DFT results

MnAgTe₃ in R3̄
functional: r²SCAN+rVV10
5p-projected electron count per Te site in the occupied bands: 4.4
tellurium 5p band centre (filled states only, Fermi level at zero): -2.78 eV

PuHBrCl in R3m
functional: r²SCAN+rVV10
6d-projected electron count per Pu site in the occupied bands: 2.0
5f-projected electron count per Pu site in the occupied bands: 5.3
Pu 5f-band center vs. VBM (occupied states): -0.93 eV
1s-projected electron count per H site in the occupied bands: 1.0
H 1s-band center vs. VBM (occupied states): -3.61 eV
4p-projected electron count per Br site in the occupied bands: 5.2

MnH₆S₄O₁₆ in P2₁/c
functional: r²SCAN+U+rVV10
3d-projected electron count per Mn site in the occupied bands: 5.1
Mn 3d-band center vs. VBM (occupied states): -1.71 eV
1s-projected electron count per H site in the occupied bands: 0.4
H 1s-band center vs. VBM (occupied states): -9.61 eV
3p-projected electron count per S site in the occupied bands: 1.3
S 3p-band center vs. VBM (occupied states): -7.65 eV

HfSeS in P3m1
functional: r²SCAN+rVV10
5d-projected electron count per Hf site in the occupied bands: 2.6
4p-projected electron count per Se site in the occupied bands: 4.5
Se 4p-band center vs. VBM (occupied states): -2.31 eV
3p-projected electron count per S site in the occupied bands: 4.6
S 3p-band center vs. VBM (occupied states): -3.01 eV

Rb2GeOSeS in C2/m
functional: r²SCAN+rVV10
2p-projected electron count per O site in the occupied bands: 5.0
O 2p-band center vs. VBM (occupied states): -3.21 eV
4p-projected electron count per Se site in the occupied bands: 4.9
Se 4p-band center vs. VBM (occupied states): -0.86 eV
3p-projected electron count per S site in the occupied bands: 4.9
S 3p-band center vs. VBM (occupied states): -1.08 eV

U₂LaCs₃Se₉ in P3̄m1
functional: r²SCAN+rVV10
5f-projected electron count per U site in the occupied bands: 2.9
U 5f-band center vs. VBM (occupied states): -1.56 eV
4p-projected electron count per Se site in the occupied bands: 4.4
Se 4p-band center vs. VBM (occupied states): -2.00 eV

RuYCa₂O₆ in Pc
functional: r²SCAN
4d-projected electron count per Y site in the occupied bands: 1.2
Y 4d-band center vs. VBM (occupied states): -2.95 eV
4d-projected electron count per Ru site in the occupied bands: 5.5
Ru 4d-band center vs. VBM (occupied states): -4.07 eV
2p-projected electron count per O site in the occupied bands: 5.0
O 2p-band center vs. VBM (occupied states): -2.46 eV

AuLa₅Se₄ in Immm
functional: r²SCAN+rVV10
5d-projected electron count per La site in the occupied bands: 2.1
lanthanum 5d band centre (filled states only, Fermi level at zero): -2.83 eV
4f-projected electron count per La site in the occupied bands: 0.2
lanthanum 4f band centre (filled states only, Fermi level at zero): -2.52 eV
5d-projected electron count per Au site in the occupied bands: 9.5
gold 5d band centre (filled states only, Fermi level at zero): -5.09 eV

Y3Rh7Ge4 in C2/m
functional: r²SCAN
4p-projected electron count per Ge site in the occupied bands: 2.8
germanium 4p band centre (filled states only, Fermi level at zero): -3.74 eV

ZnZr₄C₂ in Cmcm
functional: r²SCAN
4d-projected electron count per Zr site in the occupied bands: 3.0
zirconium 4d band centre (filled states only, Fermi level at zero): -2.05 eV
3d-projected electron count per Zn site in the occupied bands: 9.9
zinc 3d band centre (filled states only, Fermi level at zero): -7.17 eV
2p-projected electron count per C site in the occupied bands: 3.3
carbon 2p band centre (filled states only, Fermi level at zero): -2.81 eV

Cu₂LuGdGe₂ in P3m1
functional: r²SCAN
4f-projected electron count per Lu site in the occupied bands: 14
lutetium 4f band centre (filled states only, Fermi level at zero): -5.26 eV
3d-projected electron count per Cu site in the occupied bands: 9.7
copper 3d band centre (filled states only, Fermi level at zero): -3.62 eV
4s-projected electron count per Ge site in the occupied bands: 1.3
germanium 4s band centre (filled states only, Fermi level at zero): -9.17 eV

SnPd₆Ba₂P in R3̄m
functional: r²SCAN
5p-projected electron count per Sn site in the occupied bands: 3.1
tin 5p band centre (filled states only, Fermi level at zero): -2.96 eV
3p-projected electron count per P site in the occupied bands: 3.8
phosphorus 3p band centre (filled states only, Fermi level at zero): -4.43 eV

CrNi4Ru in C2/m
functional: r²SCAN
3d-projected electron count per Cr site in the occupied bands: 5.1
chromium 3d band centre (filled states only, Fermi level at zero): -2.49 eV
3d-projected electron count per Ni site in the occupied bands: 8.8
nickel 3d band centre (filled states only, Fermi level at zero): -2.19 eV
4d-projected electron count per Ru site in the occupied bands: 7.4
ruthenium 4d band centre (filled states only, Fermi level at zero): -3.46 eV

HfCuGa2 in Cmcm
functional: r²SCAN
5d-projected electron count per Hf site in the occupied bands: 3.1
hafnium 5d band centre (filled states only, Fermi level at zero): -2.57 eV
3d-projected electron count per Cu site in the occupied bands: 9.6
copper 3d band centre (filled states only, Fermi level at zero): -3.97 eV
4s-projected electron count per Ga site in the occupied bands: 1.0
gallium 4s band centre (filled states only, Fermi level at zero): -7.39 eV

black P
functional: r²SCAN+rVV10
3p-projected electron count per P site in the occupied bands: 3.3
phosphorus 3p band centre (filled states only, Fermi level at zero): -5.14 eV

NbRuCa₂O₆ in P2₁/m
functional: r²SCAN
4d-projected electron count per Ru site in the occupied bands: 6.3
ruthenium 4d band centre (filled states only, Fermi level at zero): -2.97 eV
4d-projected electron count per Nb site in the occupied bands: 2.6
niobium 4d band centre (filled states only, Fermi level at zero): -6.28 eV
2p-projected electron count per O site in the occupied bands: 5.0
oxygen 2p band centre (filled states only, Fermi level at zero): -4.93 eV

Pt₁₄NiMo in P4/mmm
functional: r²SCAN
4d-projected electron count per Mo site in the occupied bands: 5.0
molybdenum 4d band centre (filled states only, Fermi level at zero): -3.63 eV
3d-projected electron count per Ni site in the occupied bands: 8.7
nickel 3d band centre (filled states only, Fermi level at zero): -2.12 eV
5d-projected electron count per Pt site in the occupied bands: 8.9
platinum 5d band centre (filled states only, Fermi level at zero): -3.54 eV

Hf2ZrAgN in P4/mmm
functional: r²SCAN
2p-projected electron count per N site in the occupied bands: 4.1
nitrogen 2p band centre (filled states only, Fermi level at zero): -5.52 eV

InNi₅As in P4/mmm
functional: r²SCAN
4s-projected electron count per As site in the occupied bands: 1.6
arsenic 4s band centre (filled states only, Fermi level at zero): -12.83 eV
4p-projected electron count per As site in the occupied bands: 3.9
arsenic 4p band centre (filled states only, Fermi level at zero): -5.25 eV

AuPtRhBa₆ in P3̄1c
functional: r²SCAN
5p-projected electron count per Ba site in the occupied bands: 6.0
barium 5p band centre (filled states only, Fermi level at zero): -14.12 eV
4d-projected electron count per Rh site in the occupied bands: 9.1
rhodium 4d band centre (filled states only, Fermi level at zero): -1.70 eV
5d-projected electron count per Pt site in the occupied bands: 9.5
platinum 5d band centre (filled states only, Fermi level at zero): -2.91 eV

In₃Pt₂RhY₃ in P6̄2m
functional: r²SCAN
5s-projected electron count per In site in the occupied bands: 1.1
indium 5s band centre (filled states only, Fermi level at zero): -5.99 eV
5p-projected electron count per In site in the occupied bands: 2.2
indium 5p band centre (filled states only, Fermi level at zero): -2.67 eV

C₆H₂PO₂F₅ in P2₁
functional: r²SCAN+rVV10
2p-projected electron count per O site in the occupied bands: 5.0
O 2p-band center vs. VBM (occupied states): -3.32 eV
2p-projected electron count per F site in the occupied bands: 5.2
F 2p-band center vs. VBM (occupied states): -6.01 eV

La₄SiTe₂Se in P2/m
functional: r²SCAN+rVV10
5d-projected electron count per La site in the occupied bands: 2.1
lanthanum 5d band centre (filled states only, Fermi level at zero): -2.76 eV
4f-projected electron count per La site in the occupied bands: 0.2
lanthanum 4f band centre (filled states only, Fermi level at zero): -2.08 eV
3p-projected electron count per Si site in the occupied bands: 3.0
silicon 3p band centre (filled states only, Fermi level at zero): -1.49 eV

Ba₃GeO₅ in I4/mcm
functional: r²SCAN
5p-projected electron count per Ba site in the occupied bands: 5.9
Ba 5p-band center vs. VBM (occupied states): -11.55 eV
4s-projected electron count per Ge site in the occupied bands: 0.5
Ge 4s-band center vs. VBM (occupied states): -7.12 eV
4p-projected electron count per Ge site in the occupied bands: 1.0
Ge 4p-band center vs. VBM (occupied states): -4.40 eV

C8H10BrN3O2 in Cc
functional: r²SCAN+rVV10
2p-projected electron count per C site in the occupied bands: 2.5
C 2p-band center vs. VBM (occupied states): -5.59 eV
1s-projected electron count per H site in the occupied bands: 0.6
H 1s-band center vs. VBM (occupied states): -6.66 eV
2p-projected electron count per O site in the occupied bands: 4.7
O 2p-band center vs. VBM (occupied states): -3.01 eV

BiPb₃Pt in P4₂/mnm
functional: r²SCAN+rVV10
6s-projected electron count per Bi site in the occupied bands: 1.8
bismuth 6s band centre (filled states only, Fermi level at zero): -10.95 eV
6p-projected electron count per Bi site in the occupied bands: 3.0
bismuth 6p band centre (filled states only, Fermi level at zero): -3.01 eV

Ti2VGaC in P4/mmm
functional: r²SCAN
4p-projected electron count per Ga site in the occupied bands: 2.7
gallium 4p band centre (filled states only, Fermi level at zero): -2.64 eV
2p-projected electron count per C site in the occupied bands: 3.4
carbon 2p band centre (filled states only, Fermi level at zero): -4.09 eV

ZnPdEu₂ in Pmc2₁
functional: r²SCAN
5d-projected electron count per Eu site in the occupied bands: 1.6
europium 5d band centre (filled states only, Fermi level at zero): -1.96 eV
4f-projected electron count per Eu site in the occupied bands: 6.9
europium 4f band centre (filled states only, Fermi level at zero): -0.42 eV
4d-projected electron count per Pd site in the occupied bands: 9.4
palladium 4d band centre (filled states only, Fermi level at zero): -3.08 eV

SrCuZn2Ga in Imm2
functional: r²SCAN
4p-projected electron count per Ga site in the occupied bands: 3.2
gallium 4p band centre (filled states only, Fermi level at zero): -2.43 eV

Ga₂ZnAuY in I4̄m2
functional: r²SCAN
4d-projected electron count per Y site in the occupied bands: 2.1
yttrium 4d band centre (filled states only, Fermi level at zero): -2.26 eV
5d-projected electron count per Au site in the occupied bands: 9.6
gold 5d band centre (filled states only, Fermi level at zero): -5.24 eV
3d-projected electron count per Zn site in the occupied bands: 9.9
zinc 3d band centre (filled states only, Fermi level at zero): -7.58 eV

Sn₃PdRh₂Mg₃ in P6̄2m
functional: r²SCAN
4d-projected electron count per Rh site in the occupied bands: 8.6
rhodium 4d band centre (filled states only, Fermi level at zero): -2.45 eV
4d-projected electron count per Pd site in the occupied bands: 9.6
palladium 4d band centre (filled states only, Fermi level at zero): -3.71 eV
5s-projected electron count per Sn site in the occupied bands: 1.5
tin 5s band centre (filled states only, Fermi level at zero): -7.93 eV

MoV₂O₈ in Cm
functional: r²SCAN+rVV10
3d-projected electron count per V site in the occupied bands: 2.9
V 3d-band center vs. VBM (occupied states): -3.38 eV
4d-projected electron count per Mo site in the occupied bands: 3.3
Mo 4d-band center vs. VBM (occupied states): -4.63 eV
2p-projected electron count per O site in the occupied bands: 4.7
O 2p-band center vs. VBM (occupied states): -2.58 eV